r2SCAN predicts that monoclinic Mg2K2PoO6 (space group C2/m) has a formation energy of -1.90 eV per atom. r2SCAN predicts that Sc2Pt2Ga (space group C2/c) has a formation energy of -1.14 eV per atom. r2SCAN predicts that Li2NpZr2S6 (space group C2/m) has a formation energy of -1.81 eV per atom. r2SCAN predicts that trigonal HgLiRbF6 (space group P312) has a formation energy of -1.97 eV per atom. r2SCAN predicts that tetragonal CuRh3Y4 (space group P4/mmm) has a formation energy of -0.71 eV per atom. r2SCAN gives cubic Th3CeO8 (space group Pm-3m) a formation energy of -4.07 eV per atom. r2SCAN predicts that orthorhombic Zn3Ca2Ge (space group Fmmm) has a formation energy of -0.44 eV per atom. r2SCAN predicts that monoclinic Tl2Ag3P3O12 (space group C2/c) has a formation energy of -1.55 eV per atom. r2SCAN gives trigonal Ag12Ba2Sb7 (space group P-3) a formation energy of -0.22 eV per atom. r2SCAN gives tetragonal Pd4Rh2La2B (space group P4/mmm) a formation energy of -0.81 eV per atom. r2SCAN predicts that Ni8Ge2P (space group Immm) has a formation energy of -0.28 eV per atom. r2SCAN+rVV10 predicts that orthorhombic Tl3KBr4 (space group Cmmm) has a formation energy of -1.19 eV per atom. r2SCAN gives orthorhombic MnCa2N3 (space group Cmce) a formation energy of -0.98 eV per atom. r2SCAN predicts that CsNaPuF6 (space group P-31c) has a formation energy of -3.50 eV per atom. r2SCAN+rVV10 gives triclinic PdAsF6Br (space group P1) a formation energy of -1.75 eV per atom. r2SCAN gives Ag3Ga (space group P-6m2) a formation energy of 0.01 eV per atom. r2SCAN+rVV10 predicts that Tl2Ag2ZrSe4 (space group C2/m) has a formation energy of -0.73 eV per atom. r2SCAN gives cubic In4Pd4Ba3 (space group I-43m) a formation energy of -0.64 eV per atom. r2SCAN+rVV10 gives triclinic NbPCl10 (space group P-1) a formation energy of -1.25 eV per atom. r2SCAN predicts that trigonal OsAcSrO6 (space group P-31c) has a formation energy of -2.27 eV per atom. r2SCAN gives orthorhombic ZnCo2La6 (space group Immm) a formation energy of -0.08 eV per atom. r2SCAN+rVV10 predicts that triclinic C15H12N6O3Zn (space group P-1) has a formation energy of -0.01 eV per atom. r2SCAN+U predicts that triclinic V2GaO5 (space group P-1) has a formation energy of -2.40 eV per atom. r2SCAN gives K2AgSnF8 (space group P-1) a formation energy of -2.51 eV per atom.